First-principles data

| compound | space group | theory | compression modulus [GPa] |
|---|---|---|---|
| Zn2GeSiN4 | P2_1 | r2SCAN+rVV10 | 204 |
| AlYb2Si2 | P4/mbm | r²SCAN | 76 |